Computed values

## amorphous In-Ga-Zn oxide (In:Ga:Zn = 1:1:4), Zn atom (neighbours O at 1.93, 1.94 and 1.97 Å; H at 1.70 and 1.83 Å; nearest metal Zn at 2.65 Å; 1.7 Å from the defect) at an O vacancy holding two H (charge +1; as two H on metals; the missing O was bonded to 1 In and 3 Zn; nearest metals Zn at 1.8 Å, Zn at 1.9 Å, Zn at 2.1 Å, In at 2.6 Å and Ga at 3.2 Å)
HSE06 on r²SCAN geometries results
remark: a learned potential made the glass; the isotropic part lacks core polarization; this form is never the stable one in HSE06
isotropic ⁶⁷Zn hyperfine coupling: -57.5 MHz
principal ⁶⁷Zn hyperfine value (smallest in size): -43.5 MHz
principal ⁶⁷Zn hyperfine value (middle in size): -56.3 MHz
principal ⁶⁷Zn hyperfine value (largest in size): -72.7 MHz

## non-crystalline Ga-Zn oxide of metal composition Ga:Zn = 1:1, Zn atom (neighbours O at 1.89, 1.93, 1.97 and 2.03 Å; nearest metal Zn at 2.96 Å; 5.11 Å from the defect) at an O vacancy holding one H (charge 0; as H on metal; the missing O was bonded to 2 Ga and 1 Zn; nearest metals Ga at 1.9 Å, Ga at 1.9 Å, Zn at 2.0 Å, Ga at 3.6 Å and Ga at 3.6 Å)
r2SCAN results
remark: not checked against measurements; a learned potential made the glass; it may ionize in a larger cell; the isotropic part lacks core polarization; this form is never the stable one in HSE06
isotropic ⁶⁷Zn hyperfine coupling: 16.3 MHz
principal ⁶⁷Zn hyperfine value (smallest in size): 14.8 MHz
principal ⁶⁷Zn hyperfine value (middle in size): 15.8 MHz
principal ⁶⁷Zn hyperfine value (largest in size): 18.5 MHz

## amorphous InGaZnO4 generated with a cooling rate of 3 K/ps, metal with the most spin at interstitial H (charge 0; with a neutral H atom or a hole on O)
r2SCAN results
remark: a learned potential made the glass; the isotropic part lacks core polarization; such forms are almost never the stable ones; some sites ionize in HSE06
isotropic ⁶⁷Zn hyperfine coupling (mean over 12 sites where that is Zn): -48.0 MHz
isotropic ⁶⁷Zn hyperfine coupling (lowest of 12 sites where that is Zn): -66.0 MHz
isotropic ⁶⁷Zn hyperfine coupling (highest of 12 sites where that is Zn): -13.0 MHz
scatter (1σ) of the isotropic ⁶⁷Zn hyperfine coupling (over 12 sites where that is Zn): 16 MHz

## non-crystalline Ga-Zn oxide of metal composition Ga:Zn = 1:2, Zn atom (neighbours O at 1.92, 1.93, 1.94 and 2.28 Å; nearest metal Ga at 2.72 Å; 2.33 Å from the defect) at an O vacancy (charge +1; the missing O was bonded to 1 Ga and 2 Zn; nearest metals Ga at 1.7 Å, Zn at 2.0 Å, Zn at 2.3 Å, Ga at 3.2 Å and Ga at 3.5 Å)
r2SCAN results
remark: not checked against measurements; a learned potential made the glass; the isotropic part lacks core polarization; this form is never the stable one in HSE06
isotropic ⁶⁷Zn hyperfine coupling: -6.5 MHz
principal ⁶⁷Zn hyperfine value (smallest in size): -4.2 MHz
principal ⁶⁷Zn hyperfine value (middle in size): -6.7 MHz
principal ⁶⁷Zn hyperfine value (largest in size): -8.7 MHz